Computed values

Formula; Functional; Work of separation per unit area [J m-2]; Closest atomic contact across the interface [Å]; Interface dipole [eV]
CaSO4(100)/HfPdSn(110); r2SCAN+rVV10; 1.17; 2.15; -0.60